{"compound": "Li8Mn4Br15Cl", "space_group": "Imm2", "method": "DFT-HSE06", "lattice constant a [Å]": 7.777, "lattice constant b [Å]": 15.48, "lattice constant c [Å]": 11.09}
{"compound": "La6YS8", "space_group": "I4/mmm", "system": "neutral La vacancy, 30-atom cell, from the pure elements", "method": "BEEF-vdW", "remark": "doubtful: it includes the strain energy of another functional's geometry", "defect formation energy [eV]": 2.36}